| formula | case | functional | remark | C_Q (e²qQ/h) of ¹⁷O [MHz] | asymmetry parameter of the nuclear quadrupole interaction |
|---|---|---|---|---|---|
| amorphous InGaZnO4 with a low mass density of 4.75 g cm⁻³ | O atom (bonded to 2 In and 1 Zn; 2.94 Å from the defect) at an O vacancy holding two H (charge +2; as one H on metal and a hydroxyl; the missing O was bonded to 2 In, 1 Ga and 1 Zn; nearest metals Zn at 2.0 Å, Ga at 2.1 Å, In at 2.6 Å, In at 2.7 Å and Ga at 3.3 Å) | r²SCAN | such values missed their lab check; a learned potential made the glass | 5.66 | 0.37 |